First-principles data

TPSS run on PbSnSeTe [R3m] finished: atomic volume = 31.1 Å³/atom
MACE-MPA-0 (machine-learned potential) run on Co2Ni2GeSi3 [Pm] finished: G_VRH = 75.74 GPa, E_VRH = 197.0 GPa
PET-MAD-S 1.6 (machine-learned potential) run on Ba2CuSe3 [P-6], at 4.5 GPa finished: atomic volume = 34.0 Å³/atom
PET-MAD-S 1.6 (machine-learned potential) run on GaAlPSb [Cm] finished: θ_D from elastic constants = 336.7 K
PBE run on trigonal ordered VSe1.5Te0.5 [P3m1, trigonal] (remark: doubtful: it includes the strain energy of another functional's geometry) finished: heat of formation = -0.57 eV/atom
PET-MAD-S 1.6 (machine-learned potential) run on B20 RuSi, +2% (001) biaxial strain finished: softest optical mode frequency at q = 0 (negative if unstable) = 131.0 1/cm
HSEsol run on BiScSeTe2, sheet, +2.4% uniaxial strain along a shortest lattice vector finished: computed band gap E_g = 1.26 eV
MACE-MPA-0 (machine-learned potential) run on tetragonal KLaHfSnO6 [P4mm, tetragonal], +2.4% (001) biaxial strain finished: E(ε) − E(0) = 14.35 meV/atom, average in-plane normal stress (+ tensile, − compressive) = 6.640 GPa